First-principles data

Task: estimate the RPBE on r2SCAN geometries result for interstitial Co (Co$_{\mathrm{i}}$) diffusion in Ta [Im$\bar{3}$m] (remark: not checked against measurements).
Answer: solution energy at the highest saddle point, relative to bulk Co 2.44 eV